Calculated properties

When Zn substituting for Ga (ZnGa) (site 2 of 3) in HfRh4Ga3 (P4/mmm, #123) (1 out of 12) is calculated with SOGGA, the density of states within about 0.4 eV of the Fermi level is 0.350 states/eV per atom.

When Se substituting for Te (SeTe) in palladium monotelluride (PdTe) (R-3m, #166) (1 out of 14) is calculated with SOGGA, the density of states within about 0.4 eV of the Fermi level is 0.510 states/eV per atom.

When B substituting for C (site 2 of 2) in Hf8C3N2 (C2/m) (1 in 6) is calculated with HISS, the density of states within about 0.4 eV of the Fermi level is 0.313 states/eV per atom.

When La2CoNiN (P4/mmm, #123) is calculated with PBEsol, the density of states within about 0.4 eV of the Fermi level is 0.651 states/eV per atom.

We ran r2SCAN on a neutral O interstitial (O_i) in MgY2Sn9 (P4/mmm, #123) (cell size N_atoms = 24) and found that its density of states within about 0.4 eV of the Fermi level is 0.424 states/eV per atom.

When the neutral Ag self-interstitial (Ag_i) in Ca5Ag3 (Fmmm, #69) (cell size N_atoms = 32) is calculated with PBEsol, the density of states within about 0.4 eV of the Fermi level is 0.663 states/eV per atom.

We ran LDA on InGa7 (I4/mmm) and found that its density of states within about 0.4 eV of the Fermi level is 0.395 states/eV per atom.

When Al substituting for Sn (AlSn) in Ti2ZnSn (P4/mmm, #123) (1 out of 8) is calculated with r²SCAN+SOC, the density of states within about 0.4 eV of the Fermi level is 0.721 states/eV per atom.

We ran BLYP on NbW2Mo8 (C2/m, #12) and found that its density of states within about 0.4 eV of the Fermi level is 0.610 states/eV per atom.

When Ir substituting for Ru (IrRu) in W2RuNi (P4/mmm, #123) (1 out of 8) is calculated with LDA, the density of states within about 0.4 eV of the Fermi level is 0.613 states/eV per atom.

We ran PBEsol on Co4Pt5Cu (Cm) and found that its density of states within about 0.4 eV of the Fermi level is 1.079 states/eV per atom, its spin polarisation near the Fermi level is -46.09 % and its largest spin moment on one atom is 1.940 μB.

We ran LDA on Ru3Cu2Al5 (P2/m, #10) and found that its density of states within about 0.4 eV of the Fermi level is 0.295 states/eV per atom.

When neutral antisite Pd on the La sublattice (PdLa) in La2Pd6B (P-3m1, #164) (cell size N_atoms = 27) is calculated with MS0, the density of states within about 0.4 eV of the Fermi level is 0.329 states/eV per atom.

When As substituting for Ge (AsGe) in SnCoGe (F-43m, #216) (1 out of 8) is calculated with optPBE-vdW, the density of states within about 0.4 eV of the Fermi level is 0.600 states/eV per atom.

When neutral antisite Cu on the W sublattice (CuW) (12-fold site) in W2RuCuAl4 (Pmm2, #25) (cell size N_atoms = 32) is calculated with WC, the density of states within about 0.4 eV of the Fermi level is 0.506 states/eV per atom.

We ran r2SCAN on Sr substituting for La (SrLa) in La2IrIn8 (Cmmm, #65) (1 out of 6) and found that its density of states within about 0.4 eV of the Fermi level is 0.386 states/eV per atom.

When CaLa2Pt2 (P4/mbm) is calculated with r²SCAN+SOC, the density of states within about 0.4 eV of the Fermi level is 0.764 states/eV per atom.

We ran PBEsol on vanadium substituting for Mn in MnPdTe (R3m, #160) (1 out of 8) and found that its density of states within about 0.4 eV of the Fermi level is 0.401 states/eV per atom, its spin polarisation near the Fermi level is -53.04 %, its net spin moment of the cell is 1.819 μB and its largest spin moment on one atom is 4.191 μB.

We ran r2SCAN on Al substituting for Mg (AlMg) in MgPt6Pd (Fm-3m, #225) (1 out of 4) and found that its density of states within about 0.4 eV of the Fermi level is 0.938 states/eV per atom.

When Mn substituting for Cu (MnCu) (next to 6 Cu, 3 Mg and 3 Sr) in SrMg3Cu8 (P3m1, #156) (1 out of 24) is calculated with PBEsol, the density of states within about 0.4 eV of the Fermi level is 0.403 states/eV per atom, the spin polarisation near the Fermi level is -9.91 %, the net spin moment of the cell is 3.885 μB and the largest spin moment on one atom is 3.570 μB.

When Zr substituting for Hf (ZrHf) in Hf2Cr3Si (P6_3/mmc, #194) (1 out of 12) is calculated with PBEsol, the density of states within about 0.4 eV of the Fermi level is 0.885 states/eV per atom.

When neutral antisite Ni on the Ga sublattice (NiGa) (12-fold site) in UNiGa5 (P4/mmm, #123) (cell size N_atoms = 28) is calculated with BEEF-vdW (remark: not the ground state), the density of states within about 0.4 eV of the Fermi level is 0.861 states/eV per atom, the spin polarisation near the Fermi level is 39.52 % and the largest spin moment on one atom is 1.605 μB.

When Hf substituting for Zr (HfZr) in Zr3PtNiAuZn3 (P3, #143) (1 out of 9) is calculated with HSE06, the density of states within about 0.4 eV of the Fermi level is 0.473 states/eV per atom.

When MoVS3Se (P3m1, #156) is calculated with HSE06+D3(BJ), the density of states within about 0.4 eV of the Fermi level is 0.042 states/eV per atom, the spin polarisation near the Fermi level is 47.10 % and the largest spin moment on one atom is 1.123 μB.